According to r2SCAN ΔSCF on r2SCAN+rVV10 geometries, an N atom (bonded to 2 C and Hf, and to Hf of the surface; one of 2 alike) of intact adsorbed HfCp(NMe2)3 on fluorine-terminated m-HfO2(001) with a bridging F density of 7.6 nm⁻² (surface concentration Γ = 0.95 nm⁻²) (remark: not checked against measurements; one of several forms of this termination; the surface is metastable, as it has a lower form) has a nitrogen 1s core-electron binding-energy shift relative to N bonded to 2 C and Hf in gaseous HfCp(NMe2)3, averaged over 3 such atoms of 0.55 eV, an initial state contribution to the N 1s XPS shift relative to N bonded to 2 C and Hf in HfCp(NMe2)3 vapour, mean of 3 such atoms of 1.61 eV and a final-state effect in the N 1s core-level binding energy shift with respect to N coordinated to 2 C and Hf in gas-phase (C5H5)Hf(NMe2)3, averaged over 3 such atoms of -1.06 eV. At the HSE06 ΔSCF on r2SCAN geometries level, Sc on the Al site paired with a H interstitial (Sc_Al–H_i) in wurtzite aluminum nitride in P63mc (charge -1, atom: N with 3 Al at 1.83 to 1.88 Å and 1 Sc at 2.07 Å, 2.1 Å from the defect) (remark: such values missed their lab check) shows a N 1s core-level shift (CLS) referenced to the ideal bulk crystal of -1.22 eV.